Simulation summary

Q: What does r²SCAN+rVV10 give for the (100) surface of YNi2Al2 (I4/mmm) (7.9 Å film) (remark: doubtful)?
A: The electronic density of states near the Fermi level (within about 0.2 eV) is 0.628 states/eV per atom.

Q: What does SevenNet-0 (machine-learned potential) give for MgAlGaO4 (Cm)?
A: The ΔE_mix vs. R3m MgAl2O4 and R3m MgGa2O4 is -16.92 meV/atom.